- orthorhombic Ca2PF(010) slab in Pmmn, film 4.2 angstroms in thickness: LAK calculated bandgap 0.54 eV
- monoclinic Nb5AsTe2 in Pm, distant pair: DFT (PBEsol) density of states within about 0.4 eV of the Fermi energy 0.654 states/eV per atom, pair association energy (negative favors association) -1.037 eV
- hexagonal Zr5BSn3 in P6_3/mcm, neutral vacant Zr site (17-fold site), vs. pure elements, 36 atoms/cell: r2SCAN meta-GGA formation energy 4.58 eV
- monoclinic Sn3Ge2 in Cm, neutral vacant Sn site (site 1 of 6), 30-site supercell: r2SCAN meta-GGA density of states within about 0.4 eV of the Fermi energy 0.236 states/eV per atom
- monoclinic MgHgZnTe3 in Cm: r2SCAN meta-GGA unit-cell parameter a 14.95 angstrom, length of lattice vector b 4.504 angstrom, c lattice constant 6.399 angstrom
- trigonal Ga2AlAs3 in P31m: DFT (PBEsol) (remark: without LO-TO splitting) highest Γ-point phonon frequency 353 cm-1
- rhombohedral LaYSeS in R3m, In substitutional on Y, 1 in every 7 substituted: MACE-MPA-0 (machine-learned potential) substitutional energy 2.91 eV
- tetragonal CuAl6(101) slab in I4/mmm, film 8.4 angstroms in thickness: EAM (force field) surface energy γ 1.18 J m-2